DFT results

With GGA-PBEsol, we obtain for LiMgSb (space group P63mc) a static k value of 18.